compound, space group, system, theory, average volume per atom [A^3/atom]
Hf3W2, R-3m, -, DFT (PBEsol), 19
VPdNi2Ge2, P4mm, at 10 GPa, PET-OMAD-S (machine-learned potential), 12